Ag2 Cu3 In1 Sn2 (space group Pm), (100) in-plane biaxial strain of +2% by r²SCAN -> unit cell dimension a 5.263 angstrom, lattice parameter b 4.276 angstrom, unit cell dimension c 6.595 angstrom, crystallographic density Dx 8.581 g/cc, mean nearest-neighbour distance 2.653 angstrom, shortest Cu–neighbor distance in the first coordination shell 2.516 angstrom
CsBi2 (space group Fd-3m) by GGA-PBEsol -> unit cell dimension a 9.639 angstrom, crystallographic density Dx 8.172 g/cc, mean nearest-neighbour distance 3.604 angstrom; vs expt.: a = 9.746 Å (C15)